{"compound": "intermetallic FeAg3", "space_group": "Pm-3m", "method": "DFT-PBEsol", "remark": "not the ground state", "formation energy [eV/atom]": 0.39}
{"compound": "KSnAs (potassium tin arsenide)", "space_group": "P6_3mc", "method": "PET-MAD-S 1.6 (machine-learned potential)", "formation energy [eV/atom]": -0.51}
{"compound": "YBi2O4I", "space_group": "P4/mmm", "method": "DFT-PBEsol", "formation energy [eV/atom]": -2.01}
{"compound": "K2Li2TeS", "space_group": "Imma", "method": "DFT (LDA)", "formation energy [eV/atom]": -1.21}
{"compound": "Ti2InGe (titanium indium germanide)", "space_group": "P6_3/mmc", "method": "MACE-MPA-0 (machine-learned potential)", "formation energy [eV/atom]": -0.20}
{"compound": "B2 RhIn", "method": "DFT-PBEsol", "formation energy [eV/atom]": -0.43}
{"compound": "ordered Sc0.5Al0.5N", "space_group": "R3m", "method": "DFT-PBEsol", "formation energy [eV/atom]": -1.50}
{"compound": "LiZnPS4", "space_group": "I-4", "method": "PET-OMat-S (machine-learned potential)", "formation energy [eV/atom]": -0.68}
{"compound": "TaRu2Al", "space_group": "P4/mmm", "method": "DFT-PBEsol", "formation energy [eV/atom]": -0.66}
{"compound": "Na3Sc2InS6 (sodium scandium indium sulfide)", "space_group": "C2/m", "method": "DFT-PBEsol", "formation energy [eV/atom]": -1.47}
{"compound": "Hf2NbCN2", "space_group": "P-3m1", "method": "DFT-PBEsol", "formation energy [eV/atom]": -1.38}
{"compound": "zircon-type YAsO4", "space_group": "I41/amd", "method": "DFT-PBEsol", "formation energy [eV/atom]": -2.48}